Simulation summary

- loss of one I atom from adsorbed WOI to the W(110) surface, leaving WO* and I*: harmonic transition-state theory on rev-vdW-DF2 (remark: this method missed its lab check on barriers) log10 kf(200 °C) in s⁻¹ 9.6, log10 kf(300 °C) in s⁻¹ 10.1, log10 kf(400 °C) in s⁻¹ 10.4, log10 of the reverse rate coefficient in s⁻¹ per surface site at 300 °C, for unit coverages of the reacting species 12.7
- amorphous ZrF4 (a-ZrF4), reaction Zr(hfac)* + 3 F* → Zr vacancy + ZrF3(hfac)(g) at a top Zr atom (originally bonded to 6 F), 1.39 nm² cell: rev-vdW-DF2//r²SCAN+rVV10 (remark: not checked against measurements; one site of one small amorphous model) energy to desorb the etch product 2.55 eV
- Cu_i in amorphous Ru50Zr50, relaxed from the largest voids, mean over sites: RPBE on r²SCAN geometries (remark: the same calculation in r2SCAN missed its lab check; a learned potential made the glass; single hops understate the barrier to diffusion) energy barrier of the most facile single hop 0.62 eV
- amorphous SiO2 surface with an OH density of 4.1 nm⁻², reaction [C5H13O2Si]* + Ru(chd)(CO)3 → [C5H13O2Si]Ru(chd)(CO)2* + CO (Ru(chd)(CO)3 = tricarbonyl(1,3-cyclohexadiene)ruthenium) at a full inhibitor layer of trimethoxy(propyl)silane (bound by Si(nPr)(OMe)3 + H* → SiC5H13O2* + CH4O; 2.8 per nm²), less one molecule per cell,, 1.45 nm² cell: r²SCAN+rVV10 (remark: not checked against measurements; an unconfirmed saddle; one patch of a glass that a learned potential made; the slab has a lower form) TS energy relative to separated reactants 1.15 eV, activation energy Ea referenced to the adsorbed state 1.86 eV
- baddeleyite-type hafnium dioxide, N at an interstitial site, net spin 0 μB at charge -1 and 1 μB at charge -2: r2SCAN meta-GGA (remark: one charge is never the lowest (negative U); such energies were too low in their lab check) vertical defect-to-conduction-band transition energy, initial charge -2 3.74 eV
- Zr on W's site beside O on Se's site in free-standing monolayer 2H-WSe2: r²SCAN+rVV10 stable charge state at midgap Fermi level -1 e
- the gas-phase dissociative ionization e⁻ + AsH(CF3) → As(CF3)⁺ (rearranged) + H + 2 e⁻: B2GP-PLYP-D3(BJ)//ωB97X-D3(BJ) (remark: not checked against measurements) thermodynamic energy threshold E_thr at 0 K 11.47 eV
- the Σ13 (111) twist grain boundary in fcc Cu: RPBE (remark: not checked against measurements) interfacial work of separation 1.91 J m⁻²
- amorphous Al2O3 with a surface fluorine density of 7.2 nm⁻², N atom (bonded to 2 H and C, and to Al of the surface) of intact adsorbed aniline, coverage 0.90 per nm²: r²SCAN ΔSCF on r²SCAN+rVV10 geometries (remark: not checked against measurements; one small patch, and a learned potential made the glass; the surface is metastable, as it has a lower form; a bond of the surface opens) N 1s core-level shift (CLS) referenced to N bonded to 2 H and C in a free aniline molecule 1.97 eV, initial-state part of the N 1s shift (relative to N bonded to 2 H and C in gaseous aniline) 2.76 eV, final-state (screening) part of the N 1s shift (relative to N bonded to 2 H and C in gaseous aniline) -0.79 eV
- gas-phase ligand exchange between SiH2I2 and BH3 to form SiH3I and BH2I: transition-state theory with Eckart tunneling on ωB97M-V//ωB97X-D3(BJ) (remark: not checked against measurements) log10 of the reaction efficiency k/k_coll at 100 °C in the high-pressure limit -10.7, log10 of the reaction efficiency k/k_coll at 200 °C in the high-pressure limit -9.3, log10 of the reaction efficiency k/k_coll at 300 °C in the high-pressure limit -8.4, log10 of the reaction efficiency k/k_coll at 400 °C in the high-pressure limit -7.8
- 4H-SiC [P63mc], B on C's site next to F on C's site, 4H polytype, charge +2, Cs symmetry, local vibrational mode: the highest of 2, mainly a stretch of Si-B: RPBE at r²SCAN's lattice (remark: may lie within the host's longitudinal optical band) harmonic vibrational frequency 980 cm⁻¹
- rearranged hydroxyl-terminated (OH) hexagonal La2O3(0001) slab after HF adsorption at 3.3 molecules nm⁻², 1.20 nm² cell: HSE06//r²SCAN+rVV10 (remark: a rebuilt layer, which a real surface needn't reach) highest occupied state of the slab's upper half relative to the vacuum level -5.76 eV, LUMO energy of the top half of the slab with respect to the vacuum level -0.93 eV